First-principles data

crystal  symmetry  system  theory  remark  result  experimental value
PdNiSi2  Pmn21  -2.4% biaxial strain in the (010) plane  GGA-PBE  -  density of states within about 0.2 eV of the Fermi energy 0.295 states/eV per atom  -
Pt4GeSi  #12  -  AM05  -  density of states within about 0.2 eV of the Fermi energy 0.251 states/eV per atom  -
AgCuIn  #156  -  DFT-LDA  -  density of states within about 0.2 eV of the Fermi energy 0.225 states/eV per atom  -
cubic SrVO3  -  pressure: 12 GPa  GGA-PBE  -  density of states within about 0.2 eV of the Fermi energy 0.310 states/eV per atom; near-EF spin polarization 14.29 %  -
Hf2Ta3C5  #166  -  RPBE  -  density of states within about 0.2 eV of the Fermi energy 0.257 states/eV per atom  -
Cu4SbAs  #99  +2.25% (001) biaxial strain, out-of-plane dimension fixed  GGA-PBE  -  density of states within about 0.2 eV of the Fermi energy 0.356 states/eV per atom  -
PdPtSi2  #11  -1.5% [010] uniaxial strain  GGA-PBE  doubtful: the k-mesh, or the interpolation on it, may be too coarse  density of states within about 0.2 eV of the Fermi energy 0.246 states/eV per atom  -
Mn3CoN  #160  -  GGA-PBE  doubtful  density of states within about 0.2 eV of the Fermi energy 1.427 states/eV per atom  -
HfZn2Al  #123  fixed HfZn2Ga cell  GGA-PBEsol  -  density of states within about 0.2 eV of the Fermi energy 0.284 states/eV per atom; ⟨vF⟩ 7.018 10⁵ m/s; VRH shear modulus G 77.69 GPa; Hill-averaged Young's modulus 191.7 GPa; elastic constant C11 205.5 GPa; elastic constant C12 90.60 GPa  -
PtNiAl3  P3m1  +3% biaxial strain in the (0001) plane  DFT-LDA  -  density of states within about 0.2 eV of the Fermi energy 0.229 states/eV per atom  -
WVSe4  #187  fixed WMoSe4 cell  rev-vdW-DF2  -  density of states within about 0.2 eV of the Fermi energy 0.268 states/eV per atom; near-EF spin polarization -23.89 %; maximum local spin moment 0.848 Bohr magnetons  -
In2TeS  #166  -  WC  -  density of states within about 0.2 eV of the Fermi energy 0.472 states/eV per atom; ⟨vF⟩ 7.490 10⁵ m/s  -
CSi7  P-4m2  -  r²SCAN  -  density of states within about 0.2 eV of the Fermi energy 0.025 states/eV per atom; VRH shear modulus G 78.09 GPa; Hill-averaged Young's modulus 189.8 GPa; elastic constant C11 215.8 GPa; elastic constant C12 43.93 GPa; elastic constant C13 70.53 GPa  -
Ca2TiRuO6  #123  -  rVV10  -  density of states within about 0.2 eV of the Fermi energy 0.343 states/eV per atom; near-EF spin polarization 24.80 %  -
NbSe2  -  two-dimensional crystal  DFT-LDA  -  density of states within about 0.2 eV of the Fermi energy 0.878 states/eV per atom  -
Ba2HfTiSe6  #164  +3% [0001] uniaxial strain  PBE+SOC  -  density of states within about 0.2 eV of the Fermi energy 0.235 states/eV per atom  -
Pt3Cd  #221  -  GGA-PBEsol  -  density of states within about 0.2 eV of the Fermi energy 0.971 states/eV per atom  -
CoPtFe2  #10  -  GGA-PBE  -  density of states within about 0.2 eV of the Fermi energy 1.002 states/eV per atom; ⟨vF⟩ 2.734 10⁵ m/s; near-EF spin polarization -65.77 %; maximum local spin moment 2.767 Bohr magnetons  -
W  -  -  DFT-LDA  -  density of states within about 0.2 eV of the Fermi energy 0.473 states/eV per atom; ⟨vF⟩ 8.419 10⁵ m/s; VRH shear modulus G 161.7 GPa; Hill-averaged Young's modulus 418.7 GPa; elastic constant C11 572.5 GPa; elastic constant C12 224.5 GPa  shear modulus 150 GPa (soft), Young's modulus 410 GPa (bcc, 293 K), C11 501 GPa (bcc, single crystal, 298 K), C12 204.4 GPa (bcc, 298 K)
T′-Pr2CuO4  I4/mmm  at 5 GPa  GGA-PBE  -  density of states within about 0.2 eV of the Fermi energy 1.678 states/eV per atom; near-EF spin polarization 95.51 %; maximum local spin moment 1.697 Bohr magnetons  Pr2CuO4 (I4/mmm) at ambient pressure: ordered moment 0.4 μB (for Cu, neutron scattering)
RuIrCuNi  #99  fixed RuIrCuAl cell  DFT-LDA  -  density of states within about 0.2 eV of the Fermi energy 1.218 states/eV per atom; ⟨vF⟩ 2.515 10⁵ m/s  -
CoFe  #65  -  LAK  -  density of states within about 0.2 eV of the Fermi energy 0.436 states/eV per atom; ⟨vF⟩ 5.964 10⁵ m/s; near-EF spin polarization -48.27 %; maximum local spin moment 2.849 Bohr magnetons  CoFe (Pm-3m): ordered moment 2.9 μB (for Fe, ordered alloy, neutron diffraction and magnetometer)
FeCoNi  P3m1  -  GGA-PBE  -  density of states within about 0.2 eV of the Fermi energy 1.238 states/eV per atom; ⟨vF⟩ 2.427 10⁵ m/s; near-EF spin polarization -72.71 %; maximum local spin moment 2.499 Bohr magnetons  -
MgLaTl  #189  +1.6% uniaxial deformation along [11-20], cell otherwise fixed  GGA-PBE  doubtful  density of states within about 0.2 eV of the Fermi energy 0.281 states/eV per atom  -